Simulation summary

Crystal & Space group & Case & Functional & Remark & Result \\
\hline
HfTiSi2O8 & C222 & - & DSH & - & calculated maximum gap around the Fermi energy 5.683 eV; calculated energy separation between the highest filled and lowest empty states 5.683 eV \\
Pd7SnGe2 & I4/mmm & (100)-oriented surface, d_slab = 6.0 Å & r2SCAN+SOC & doubtful: it includes the strain energy of another functional's geometry & surface formation energy 1.28 J m-2 \\